Q: What does r2SCAN give for an ordered alloy formed by replacing 1 out of every 16 Mo atoms with Ag in molybdenum (space group Im-3m, #229) (charge-neutral Mo<sub>15</sub>Ag cell with Pm-3m symmetry) (remark: good to about 1 Å³)?
A: The volume change per Ag atom relative to the pure host is 1.5 Å³.